LDA predicts that Ti3NiSi4 (space group Pmm2) (at 8 GPa) has a mean density of states in a window of roughly ±0.2 eV centred on EF of 0.564 states/eV per atom.
PBEsol gives Bi2TiAlO6 (space group Amm2, orthorhombic) (uniaxial strain ∥ [010]: +2%) a magnetic moment of 0.05 Bohr magnetons per atom.
PBE gives Sr2In2AlPb (space group P3m1, trigonal) (uniaxial strain ∥ [1-100]: +3.6%) a mean density of states in a window of roughly ±0.2 eV centred on EF of 0.537 states/eV per atom, an energy difference ΔE with respect to the unstrained lattice of 3.627 meV/atom and a longitudinal stress in uniaxial tension (+) or compression (−) of 1.000 GPa.
PBE predicts that WVO4 (space group Cmmm, orthorhombic) ((010) in-plane biaxial strain of +0.5%) has a maximum first-shell O–neighbour separation r_max of 2.025 Å and an ε⊥ (normal to the (010) plane) of -0.199 %.